Computed values

compound & space group & case & theory & result \\
\hline
Mn2CrSbS6 & No. 12 & - & r2SCAN+rVV10 & formation energy per atom -0.7 eV per atom \\
GeNbSbO5 & No. 1 & - & r2SCAN+rVV10 & calculated minimum vertical gap between the valence and conduction bands 0.10 eV \\
Ca2PtGeP4 & No. 10 & - & r2SCAN & D_calc 4.34 g/cm^3; decomposition energy (negative if stable) 349 meV per atom; cohesive energy E_c 4.01 eV per atom; N(E_F) 0.36 per eV per atom \\
GaRhO3 & No. 161 & NM calculation & r2SCAN+U & calculated minimum vertical gap between the valence and conduction bands 1.83 eV \\
Zr2O4(CO2) & R-3m & - & r2SCAN+rVV10 & formation energy per atom -2.8 eV per atom \\
Mo2O3 & R-3c & - & r2SCAN+U & maximum local magnetic moment 1.70 μ_B; magnetisation μ_0M 0.00 T; energetic preference for ferromagnetism over the lowest-lying alternative ordering -203 meV per magnetic atom \\
Ti2SiN4 & No. 14 & - & r2SCAN & D_calc 3.77 g/cm^3; decomposition energy (negative if stable) 67 meV per atom; cohesive energy E_c 6.24 eV per atom; N(E_F) 0.23 per eV per atom \\
KNaBi4V2O12 & No. 1 & - & r2SCAN+rVV10 & elastic shear modulus 21 GPa; modulus of elasticity 54 GPa \\